First-principles data

Calculations on Ta4CS5 [C2/m, No. 12] with DFT-PBEsol yield a ΔHf of -1.05 eV/atom.